First-principles data

dissociation of adsorbed N₂H₄ into 2 adsorbed NH₂ on Mo(110) with 2.7 preadsorbed CH₂CHCH₂ per nm², in-plane cell area 1.12 nm²
functional: RPBE//rev-vdW-DF2
remark: any barrier to entering the layer is left out
energy of the transition state relative to the gas-phase reactant: -0.03 eV

reaction Ru(acac)3* → Ru(CH3C(O)CHC(CH2)O)(acac)2* + H* on Ru(0001) precovered with 7.5 H per nm², 1.59 nm² cell, acac: acetylacetonate
functional: r2SCAN+rVV10//rev-vdW-DF2
remark: the same calculation in rev-vdW-DF2 missed its lab check on clean surfaces' barriers; any barrier to entering the layer is left out
energy of the transition state relative to the gas-phase reactant: -3.26 eV